formula; system; theory; result
second intermediate in the aqueous cleavage of the Si-C bond of SiF3-CH3 (a cluster model of a low-k organosilicate) by water; "2 further explicit waters, in pure water, associative path; at this point: adduct"; B3LYP-D4/C-PCM; "Si–C(leaving group) distance 1.863 angstrom; length of the new Si-O bond 1.706 angstrom; ∠(new bond, bond to LG) 123 deg"
second transition state in the aqueous cleavage of the Si-C bond of SiF3-CH3 (a cluster model of a low-k organosilicate) by OH⁻ with N(CH3)4⁺; "3 further explicit waters, etchant at 1 mol/L, its parts already together, associative path; at this point: Si-O forms, Si-C breaks and H transfer"; B3LYP-D4/C-PCM; "Si–C(leaving group) distance 2.170 angstrom; absolute value of the imaginary frequency 1467 cm-1; interatomic distance r(Si-O) for the developing bond 1.891 angstrom; angle θ between the incipient bond and the bond to the leaving group (LG) 78 deg"
gaseous Si(iBu)Cl3; -; PBE0-D3(BJ); "Si-C bond length (central atom to ligand) 1.853 angstrom; Si-Cl bond length (central atom to ligand) 2.043 angstrom; q_IAO of the central Si 1.14 e; Bader charge of the central Si atom 2.89 e"
the first transition state in the aqueous oxidation of the Si-C bond of Si(OH)3-CH3 (a cluster model of a low-k organosilicate) by H2O2 with F⁻; "3 further explicit waters, etchant at 1 mol/L, its parts already together, multistep oxidation; at this point: Si-O forms and H transfer"; B3LYP-D4/C-PCM; "Si–C(leaving group) distance 1.860 angstrom; absolute value of the imaginary frequency 149 cm-1; interatomic distance r(Si-O) for the developing bond 2.190 angstrom; angle θ between the incipient bond and the bond to the leaving group (LG) 82 deg"